A neutral missing Ba atom in tetragonal Zn3Au4MgBa2 in P-4m2 (cell size N_atoms = 30) was studied in r²SCAN, where its average outward displacement of the defect's nearest neighbors equals -0.057 Å and its max. displacement of host atoms equals 0.255 Å.